Crystal; Symmetry; Theory; Lowest optical-branch frequency at the BZ center (negative for an imaginary mode) [1/cm]
Ti3Ga2; #166; r2SCAN; 133.1